RPBE//r2SCAN+rVV10 predicts that the etch step (*Ge)(*GeCl)(*Si)SiCl + H(g) → Si-H-Ge, with the radical bridging the two atoms whose bond has parted (H• breaking the Si-Ge back bond, from the Si side) on Si0.5Ge0.5(100)(2×1) with one Cl per dimer atom (1.22 nm² cell) (remark: not checked against measurements; one random arrangement of the alloy) has an E_ads of the reactant prior to reaction (more negative = stronger binding) of 0.10 eV.
ωB97M-V//r2SCAN+rVV10 with a CCSD(T) cluster correction gives the etch step (*O)2SiF2 + Cl2(g) → (*O)SiClF2 + *OCl (Cl2 breaking the Si-O back bond) on low-temperature quartz SiO2(0001) with 9.7 F per nm² (1.44 nm² cell) (remark: not checked against measurements) an E_ads of the reactant prior to reaction (more negative = stronger binding) of -0.19 eV and a product energy with respect to the separated reactants of 1.97 eV.
rev-vdW-DF2//r2SCAN+rVV10 gives the ligand transfer F* + SiHCl(CH3)2 → Cl* + SiHF(CH3)2, which hands Cl to a top Si atom (originally bonded to 3 N and 1 F) on β-Si3N4(0001) facet functionalized with F at 6.0/nm² and NH at 6.0/nm² (1.50 nm² cell) (remark: not checked against measurements) an E_ads of the reactant prior to reaction (more negative = stronger binding) of -0.44 eV, a ΔE_rxn (separated reactants → separated products) of 0.23 eV, an energy of reaction from the isolated reactants to the adsorbed products, without desorption of -0.18 eV and an E_des of the gaseous product of 0.40 eV.
rev-vdW-DF2//r2SCAN+rVV10 gives the etch step (*Si)2(*SiCl)SiCl + HCl(g) → (*Si)(*SiCl)SiCl2 + *SiH (HCl breaking the Si-Si back bond; doped with As; As in place of a subsurface Si, two bonds from the site) on Si(100)-(2×1), with one Cl on each dimer atom (1.18 nm² cell) (remark: not checked against measurements; a state is metallic, and so sensitive to the k-mesh) an E_ads = E(surface + reactant) − E(surface) − E(reactant) of -0.14 eV and a reaction energy from separated reactants to product at the most favorable site found of 0.15 eV.